DFT results

Cd5SeTe4 (I4/mmm) by PBE -> volume 28.2 Å³/atom
ZnCd2PbSe4 (#156), at 6 GPa by PBE -> change in volume -11.19 %